With DFT (r2SCAN), we obtain for Cu solute in the Σ19 (331)/[1-10] symmetrical tilt grain boundary of fcc Al (lowest-energy interstitial site, one solute atom per 0.87 nm²) (remark: this method missed its lab check) an E_seg relative to a substitutional site in bulk Al (negative if bound) of -0.35 eV.